Computed values

Crystal; System; Method; Remark; +2/+1 trap level above the Si0.75Ge0.25 valence band edge [eV]
O vacancy with added 2 H near the interface of SiO2 on Si0.75Ge0.25(110) strained to Si; 0.3 Å into the amorphous SiO2 from interface 1; TASK; "one site in one model; a metastable level in HSE06; the passivant doesn't stay bonded at the defect; the same calculation in HSE06 missed its lab check"; 0.32